DFT results

Calculations on a silver substitutional on gallium (Ag_{Ga}) in wurtzite gallium nitride (space group P6₃mc) (charge -1, spin 1/2, about C3v symmetry, nucleus: Ga with 4 N at 1.95 to 1.96 Å, 7.3 Å from the atom with the most spin) with DD-PBE0 on HSE06 geometries yield a ⁶⁹Ga quadrupole coupling constant of -0.51 MHz and a net spin within the atom's Voronoi cell of 0.002 electrons.